Simulation summary

Formula; Symmetry; Case; Theory; Remark; Result
chalcopyrite BeSnAs₂; -; arsenic vacancy (V_{As}); r²SCAN with HSE06 band edges; -; "ZPL energy for hole capture by the -1 charge state 0.72 eV; structural relaxation energy after a defect of charge -1 captures a hole 0.15 eV; mean phonon energy ħω for hole capture at q = -1 23 meV; Huang–Rhys factor (lower bound) for hole capture in the -1 charge state 6.5; classical nonradiative hole-trapping barrier (defect charge -1 before capture) 0.53 eV; PL peak position for radiative hole capture by the -1 charge state 0.56 eV"
NaCrF₆; No. 62; (101) surface plane, terminated by 2 F (out of 3 F) over F, F (out of 3 F) and Cr; r²SCAN+U; -; site-projected magnetic moment of the outermost Cr atoms 0.84 μ_B
SmCrS₃; No. 62; (101) surface plane, terminated by S over Sm; DFT-r2SCAN; -; surface energy per unit area 0.71 J/m²
SrAgAsO₄; No. 63; (112) surface plane, terminated by O over O, from the bulk band edges; DFT-HSE06; -; EA 3.11 eV
ZrMnRh₂; No. 123; (100) surface plane, terminated by MnRh over ZrRh; DFT-r2SCAN; -; work function 4.05 eV
CeSiO₄ (cerium(IV) orthosilicate); No. 141; substitutional nitrogen impurity at the oxygen site (N_{O}), in the growth environment that most promotes this defect; r²SCAN with HSE06 band edges; -; "E_form at the VBM (q = +1) 2.14 eV; E_form at the VBM (q = 0) 3.58 eV; E_form at the VBM (q = -1) 5.58 eV"
ZB gallium monoarsenide; -; gallium–magnesium complex (Ga_{As}–Mg_{Ga}); DFT-HSE06; -; "E_bind for (Ga_{As}-Mg_{Ga}) (q = +3) from Ga_{As} (q = +1) + Mg_{Ga} (q = -1) + 3 h⁺ (positive = bound) 0.71 eV; E_bind for (Ga_{As}-Mg_{Ga}) (q = 0) from Ga_{As} (q = +1) + Mg_{Ga} (q = -1) (positive = bound) 0.65 eV; E_bind for (Ga_{As}-Mg_{Ga}) (q = -1) from Ga_{As} (q = 0) + Mg_{Ga} (q = -1) (positive = bound) 0.58 eV; E_bind for (Ga_{As}-Mg_{Ga}) (q = -2) from Ga_{As} (q = -1) + Mg_{Ga} (q = -1) (positive = bound) -0.28 eV"
CaNiSn2; Cmcm; (100) surface, ending in CaNiSn2 over CaNiSn2; DFT-r2SCAN; -; "change in distance of the outermost Ca atoms from the slab midplane on relaxation -0.03 Å; change in distance of the outermost Ni atoms from the slab midplane on relaxation -0.22 Å; change in distance of the outermost Sn atoms from the slab midplane on relaxation 0.18 Å"
D03 Fe₃Co; No. 225; dilute Mn dopant; DFT-r2SCAN; it replaces Co; "enthalpy of solution at saturation 0.55 eV; relaxation volume ΔV_rel 3.2 Å³ per solute atom; impurity moment μ_imp 3.2 μ_B"
HgGa₄Sb₄Te; No. 160; (011̄20) surface plane, terminated by HgGa₄Sb₄Te over HgGa₄Sb₄Te; r²SCAN+rVV10; -; "mean E_surf 0.59 J/m²; half the trace of the mean surface stress tensor (tensile positive) 0.3 N/m"
VO2; Pca21; (010) surface, ending in O over V, O and O; r²SCAN+U; -; surface energy per unit area 1.44 J/m²
MgZnS2; P-4m2; (100) surface, ending in MgS over ZnS, from the bulk band edges; DFT-r2SCAN; -; VBM depth below vacuum 6.22 eV